Calculated properties

Compound; System; Theory; Remark; Energy of solution of silicon from α-cristobalite, releasing monoclinic HfO₂ [eV per Si]; Change in E_vac(dopant side) − E_vac(far side) due to doping [eV]
freestanding (-111)-oriented monoclinic HfO₂ (P21/c) thin film with a thickness of 6 cation layers; bare, doped with 1 Si for Hf per 44 Å² cell, dopants in the second cation layer; LDA on r2SCAN+rVV10 geometries; not checked against measurements; 1.676; -0.10